{"formula": "lithium magnesium bismuth arsenide (Li₂Mg₂BiAs)", "sg": "P2₁/m, No. 11", "case": "2 + 2 superlattice", "xc": "PBEsol", "average nearest-neighbor distance around As (CN = 9) [Å]": 2.748, "average nearest-neighbor distance around Bi (CN = 9) [Å]": 2.964}